r2SCAN run on CHfZr(11-20) slab [P3m1, trigonal], 4.9 Å thin film finished: surface formation energy = 2.48 J m-2
BEEF-vdW run on SrCaZn2Si2 [P-3m1], (11-20) surface, 8.4 Å film (remark: doubtful: it includes the strain energy of another functional's geometry) finished: surface formation energy = 1.00 J m-2
r2SCAN run on Au3Pt(11-20) slab [R-3m, rhombohedral], 8.5 Å thin film finished: surface formation energy = 1.33 J m-2
PBEsol run on HfN [P63/mmc], (10-10) surface, 10.8 Å film finished: surface formation energy = 2.44 J m-2
HSE06 run on Ti3MoAl2 [P-3m1], (10-10) surface, 7.7 Å film (remark: doubtful: it includes the strain energy of another functional's geometry) finished: surface formation energy = 2.51 J m-2
SG4 run on Cu2GeHgS2Te2(1 1 0) slab [Fmm2, orthorhombic], 5.8 Å thin film (remark: doubtful: it includes the strain energy of another functional's geometry) finished: surface formation energy = 0.25 J m-2
r2SCAN run on CuGaNiRh(1 1 0) slab [F-43m, cubic], 10.2 Å thin film finished: surface formation energy = 1.89 J m-2
PET-OMat-S (machine-learned potential) run on LaAlWO6 [P312], (11-20) surface, 10.1 Å film finished: surface formation energy = 1.08 J m-2
SOGGA run on C4SiTi2W(11-20) slab [P3m1, trigonal], 8.1 Å thin film (remark: doubtful: it includes the strain energy of another functional's geometry) finished: surface formation energy = 2.09 J m-2
LAK run on cubic BAs [F-43m], (110) surface, 11.8 Å film (remark: doubtful: it includes the strain energy of another functional's geometry) finished: surface formation energy = 1.61 J m-2
HSE06 run on BiSbSrZn(1 0 0) slab [I4/mmm, tetragonal], 9.0 Å thin film (remark: doubtful: it includes the strain energy of another functional's geometry) finished: surface formation energy = 0.47 J m-2
HSE06 run on Ti3Pd7 [C2/m], (100) surface, 13.7 Å film (remark: doubtful: it includes the strain energy of another functional's geometry) finished: surface formation energy = 1.94 J m-2
HSEsol run on ordered Zr0.2Ti0.8(1 1 0) slab [I4/m, tetragonal], 13.9 Å thin film (remark: doubtful: it includes the strain energy of another functional's geometry) finished: surface formation energy = 2.11 J m-2
r2SCAN run on As2SSc3(10-10) slab [P-3m1, trigonal], 6.5 Å thin film finished: surface formation energy = 1.93 J m-2
AM05 run on V5RhPt4 [P4/mmm], (101) surface, 10.6 Å film (remark: doubtful: it includes the strain energy of another functional's geometry) finished: surface formation energy = 3.11 J m-2
r2SCAN run on CaO3Sn(11-20) slab [R-3, rhombohedral], 11.0 Å thin film finished: surface formation energy = 1.31 J m-2
WC run on NbPRu(0 1 0) slab [Pnma, orthorhombic], 5.6 Å thin film (remark: doubtful: it includes the strain energy of another functional's geometry) finished: surface formation energy = 2.91 J m-2
LDA run on CGe2Mo2Y2(1 0 0) slab [C2/m, monoclinic], 9.2 Å thin film (remark: doubtful: it includes the strain energy of another functional's geometry) finished: surface formation energy = 2.56 J m-2
r²SCAN+D3(BJ) run on CaZrO3 [Cmcm], (010) surface, 10.3 Å film finished: surface formation energy = 1.96 J m-2
PET-MAD-S 1.6 (machine-learned potential) run on Ta5Mo4 [I4/mmm], (110) surface, 13.6 Å film finished: surface formation energy = 2.72 J m-2
MACE-MPA-0 (machine-learned potential) run on Fe4Ni5(1 0 0) slab [I4/mmm, tetragonal], 7.5 Å thin film finished: surface formation energy = 2.66 J m-2
HISS run on Ni2PtSn4(10-11) slab [R-3m, rhombohedral], 10.7 Å thin film (remark: doubtful: it includes the strain energy of another functional's geometry) finished: surface formation energy = 1.08 J m-2
HSE03 run on Ir4Ni5(1 1 0) slab [I4/mmm, tetragonal], 11.0 Å thin film (remark: doubtful: it includes the strain energy of another functional's geometry) finished: surface formation energy = 2.64 J m-2
PBEsol run on NaHoS2 [R-3m], (10-10) surface, 4.5 Å film (remark: not the ground state) finished: surface formation energy = 0.79 J m-2